1. tetragonal SrNi<sub>2</sub>O<sub>2</sub> (#141): r²SCAN E<sub>form</sub> -1.43 eV per atom
2. trigonal KBaZn<sub>2</sub>Ge<sub>2</sub> (#164): r²SCAN E<sub>form</sub> -0.34 eV per atom